First-principles data

Task: estimate the r2SCAN+rVV10 result for monoclinic Cs4Bi2S (C2/m) (remark: without spin-orbit coupling).
Answer: calculated band gap 0.00 eV

Q: What does r²SCAN give for tetragonal LiSc4Zn3 (I4/mmm)?
A: The calculated band gap is 0.00 eV.

Q: What does HSE give for monoclinic InTeS (P2_1/c)?
A: The calculated band gap is 0.49 eV.

Q: What does G0W0 with spin-orbit coupling give for Rb2CdO2 (C2/c)?
A: The calculated band gap is 3.19 eV.

Q: What does HSE give for rhombohedral Hf2PdPtAlSb (R3m)?
A: The calculated band gap is 1.18 eV.

Q: What does HSE give for Pd8GeTe (P-4)?
A: The calculated band gap is 0.00 eV.

Task: estimate the HSE result for AgAlSnS4 (I-4).
Answer: calculated band gap 2.79 eV

Task: estimate the r2SCAN+rVV10 result for triclinic Na2CuIn3Hf3S12 (P-1).
Answer: calculated band gap 1.50 eV

Q: What does r2SCAN+rVV10 give for orthorhombic MgCuP (Pnma)?
A: The calculated band gap is 0.18 eV.

Q: What does r²SCAN give for rhombohedral Ni9Al6Si10 (R-3m)?
A: The calculated band gap is 0.00 eV.

Q: What does HSE give for trigonal Na4Mg4GaAl3H24 (P-31c)?
A: The calculated band gap is 4.08 eV.

Q: What does HSE06 with spin-orbit coupling give for monoclinic Na2ScSbTe4 (P2/m)?
A: The calculated band gap is 1.34 eV.

Q: What does HSE give for Li2MgGeSe4 (Pmn21)?
A: The calculated band gap is 2.85 eV.

Task: estimate the G0W0 with spin-orbit coupling result for orthorhombic Li2Te·2H2O (Cmmm).
Answer: calculated band gap 4.60 eV

Q: What does r2SCAN+rVV10 give for trigonal PbTb2I2 (P-3m1) (remark: 4f levels left out)?
A: The calculated band gap is 0.10 eV.

Q: What does HSE give for monoclinic K2Si2O5 (P2_1/c)?
A: The calculated band gap is 6.01 eV.